DFT results

1. orthorhombic Gd<sub>3</sub>Ir [Pnma], (100) slab, top layer 2 Gd, then Ir: r²SCAN mean in-plane tensile surface stress 1.7 N/m
2. rhombohedral Zr<sub>2</sub>VMo<sub>3</sub> [R-3m], (10-11) slab, top layer a half layer of Mo, then Zr: r²SCAN outward shift δz of outer Mo atoms with respect to mid-slab -0.32 Å
3. cubic YMgCu<sub>4</sub> [F-43m], S at infinite dilution: r²SCAN (remark: it replaces Mg) dissolution energy at saturation 2.86 eV, volume change 2.4 Å³ per solute atom
4. monoclinic CdSiAsP [Cc], point defect V<sub>As</sub>: DD-RSH-CAM (+3/+2) CTL above the VBM 0.15 eV, (+3/+2) CTL below the CBM 1.69 eV, (+2/+1) CTL above the VBM 0.17 eV, (+2/+1) CTL below the CBM 1.66 eV, (+1/0) CTL above the VBM 0.66 eV, (+1/0) CTL below the CBM 1.18 eV
5. tetragonal SrTiO<sub>3</sub> [I4/mcm], interstitial Ag diffusion, tetragonal, doubly positive, unpaired electrons: 1: HSE 3D migration barrier 2.08 eV
6. orthorhombic Ra<sub>2</sub>In<sub>2</sub>O<sub>5</sub> [Ima2], point defect V<sub>In</sub>, 4b site (0.25, 0.56, 0.02): r2SCAN with HSE06 band edges (remark: further charges may be stable) (+2/+1) CTL above the VBM 0.24 eV, (+2/+1) CTL below the CBM 1.65 eV, (+1/0) CTL above the VBM 0.49 eV, (+1/0) CTL below the CBM 1.40 eV, (0/−1) CTL above the VBM 1.22 eV, (0/−1) CTL below the CBM 0.67 eV
7. orthorhombic SrSc<sub>2</sub>Se<sub>4</sub> [Pnma], (001) slab, top layer Se, then Sr: r2SCAN+rVV10 mean in-plane tensile surface stress 0.3 N/m
8. beta-Si3N4 [P63/m], C on N's site next to Hf on Si's site: PBE0 pairing energy (C<sub>N</sub><sup>+1</sup> + Hf<sub>Si</sub><sup>0</sup> -> (C<sub>N</sub>–Hf<sub>Si</sub>)<sup>+1</sup>, energy cost of separating the pair) -0.43 eV, pairing energy (C<sub>N</sub><sup>0</sup> + Hf<sub>Si</sub><sup>0</sup> -> (C<sub>N</sub>–Hf<sub>Si</sub>)<sup>0</sup>, energy cost of separating the pair) -0.56 eV, pairing energy (C<sub>N</sub><sup>-1</sup> + Hf<sub>Si</sub><sup>0</sup> -> (C<sub>N</sub>–Hf<sub>Si</sub>)<sup>-1</sup>, energy cost of separating the pair) -0.30 eV
9. monoclinic ZrO2 [P21/c], F on O's site next to Mg on Zr's site: r²SCAN lowest calculated energy vs. the NN pair (charge -1, separation 4.91 Å) 0.55 eV, lowest calculated energy vs. the NN pair (charge -1, separation 5.02 Å) 0.58 eV
10. cubic Sr<sub>6</sub>ZrO<sub>8</sub> [Fm-3m], point defect Li<sub>Sr</sub>: r2SCAN with HSE06 band edges unpaired-electron count n<sub>unp</sub> at a net charge of +1 0.00, unpaired-electron count n<sub>unp</sub> at a net charge of 0 1, unpaired-electron count n<sub>unp</sub> at a net charge of -1 0.00
11. trigonal Mg<sub>4</sub>Sb<sub>2</sub>O<sub>9</sub> [P-3c1], point defect Fe<sub>Mg</sub>, Wyckoff 4d, x = 1/3, y = 2/3, z = 0.31: r2SCAN with HSE06 band edges unpaired-electron count n<sub>unp</sub> at a net charge of +3 3, unpaired-electron count n<sub>unp</sub> at a net charge of +1 5, unpaired-electron count n<sub>unp</sub> at a net charge of 0 4
12. rhombohedral Zn<sub>4</sub>Se<sub>3</sub>S [R3m], point defect Ho<sub>Zn</sub>, Wyckoff position 3a at (0, 0, 0.74), chemical potentials most favourable to the defect: r2SCAN with HSE06 band edges defect formation energy E^f for a mid-gap Fermi level 0.82 eV